First-principles data

- monoclinic P21/c phase of Hf0.5Zr0.5O2 with 3.12 cat.% Ge and an uncompensated O-vacancy site fraction of 3.12%, cell and ions relaxed to zero stress, single Zr16Hf15GeO62 SQS cell: r2SCAN+rVV10 (remark: not checked against measurements) calculated band gap (counting any defect levels) 2.08 eV